| crystal | system | method | remark | result |
|---|---|---|---|---|
| Ti on the Co site at the coincidence interface between B20 CoSi(001) and O-terminated α-quartz SiO2(0001) | area per solute 1.54 nm², supercell with 8:7 surface cells, rotation angle 0°, in-plane strains in SiO2 of 2.9% and 1.8% | RPBE | not checked against measurements; an idealized interface, with no sites tried inside the SiO2; the partner has distorted; the host has moments that may be an artifact; the interface was relaxed in a higher electronic state | segregation energy from a substitutional site in bulk CoSi (negative if bound) (most stable site) -2.77 eV |
| Cu substituted at Co sites of the B20 CoSi(001)/WC-type TaN(0001) coincidence interface, Ta-terminated on the TaN side | solute on the most compressed Co site, one per 1.54 nm², 8:21 cell match, 0° rotation, TaN strain -0.5% and -1.5% | DFT (r2SCAN) | not checked against measurements; an idealized interface, with no sites tried inside the TaN; r2SCAN probably overstates its magnetism; the host has moments that may be an artifact; the interface was relaxed in a higher electronic state | segregation energy from a substitutional site in bulk CoSi (negative if bound) 0.08 eV |
| As replacing Si at the coincidence heterointerface of CoSi(001) in the B20 structure and the N-terminated (111) face of TiN | solute on the most open Si site, one per 1.15 nm², 6:15 cell match, 0° rotation, TiN strain 1.5% and -2.4% | DFT (r2SCAN) | not checked against measurements; an idealized interface, with no sites tried inside the TiN; r2SCAN probably overstates its magnetism; may not be fully relaxed; the host has moments that may be an artifact; the interface was relaxed in a higher electronic state | segregation energy from a substitutional site in bulk CoSi (negative if bound) -0.54 eV |